First-principles data

compound	space group	method	computed VBM–CBM gap [eV]
ZnCeAsN	No. 129	HSE06	0.78
MgCrO4	Cmcm	HSE06	3.78